Computed values

r2SCAN meta-GGA predicts that intermetallic Ti3NbCo4 [R-3m] has a density of states within about 0.2 eV of the Fermi level of 0.671 states/eV per atom, a spin polarisation near the Fermi level of 67.01 % and a largest spin moment on one atom of 1.497 μB. MS-PBEl predicts that intermetallic MnFe3Pd3Ni [Pmm2] (at 8 GPa) has a net moment of 1.82 μB/atom. r2SCAN meta-GGA gives intermetallic Cu2Ag [C2/m] a density of 9.667 g/cm³, a mean distance to the nearest neighbour of 2.540 Å, a lattice constant a of 9.376 Å, a lattice constant b of 2.773 Å, a lattice constant c of 6.637 Å and a β of the conventional cell of 110.7 °. AM05 gives intermetallic Ni8AuInSn2 [P3m1] (at 8 GPa) a density of states within about 0.4 eV of the Fermi level of 0.866 states/eV per atom. TASK gives Cr3Ge (chromium germanide) [Fm-3m] (under biaxial strain of -0.5% in the (111) plane) a net moment of 0.64 μB/atom. DFT (PBEsol) predicts that LaMnSiN [P4/nmm] (↑↓↑↓ spin stacking of (110) planes) has a density of 6.428 g/cm³ and a mean distance to the nearest neighbour of 2.093 Å. r2SCAN meta-GGA predicts that KNdO2 (potassium neodymium oxide) [R-3m] ((10-10)-plane biaxial strain: +1.5%, cell clamped out of plane) has a largest spin moment on one atom of 2.678 μB, an energy relative to the unstrained cell of 3.178 meV/atom and a mean in-plane stress, positive in tension of 2.492 GPa. DFT (PBEsol) predicts that intermetallic Zr4PdNi [I422] has a lowest optical phonon at the zone centre (negative if imaginary) of 115.6 cm⁻¹. MACE-MPA-0 (machine-learned potential) gives Be2Hg2ZnTe5 [I-4m2] (remark: without LO-TO splitting) a top optical phonon of 478 cm-1. PET-OMat-S (machine-learned potential) predicts that intermetallic FePt2Ni [I4/mmm] has a shear modulus (Hill average) of 110.1 GPa, a Young's modulus (Hill average) of 278.0 GPa, an elastic constant C11 of 288.1 GPa, an elastic constant C12 of 140.0 GPa, an elastic constant C13 of 151.9 GPa and an elastic constant C33 of 297.3 GPa. DD-RSH-CAM gives Cs4Au2SbP [Amm2] a calculated smallest direct gap of 1.945 eV. r2SCAN+rVV10 predicts that CuSn3O4 (copper tin oxide) [P4mm] (under biaxial strain of +1% in the (001) plane) has a calculated band gap of 0.00 eV. PET-OMat-S+D3(BJ) (machine-learned potential) predicts that Sc2CI2 [P-3m1] (under biaxial strain of -1.5% in the (0001) plane) has an energy relative to the unstrained cell of 5.781 meV/atom and a mean in-plane stress, positive in tension of -2.803 GPa. GW (G0W0 from r2SCAN) predicts that Rb2InBiI6 (rubidium indium bismuth iodide) [Fm-3m] has an onset of strong absorption (10 per μm) of 1.844 eV, a reflectance at 589 nm of 32.88 %, a refractive index at 589 nm of 3.330, an extinction coefficient at 589 nm of 1.046, a refractive index at 193 nm of 1.715 and an extinction coefficient at 193 nm of 0.424. LDA (VWN) gives intermetallic MnFe2 [Fmmm] (under biaxial strain of +0.8% in the (001) plane) a net moment of 1.61 μB/atom. PBE0 gives AsFCl2 [Cm] (at 4 GPa) a calculated smallest direct gap of 4.784 eV.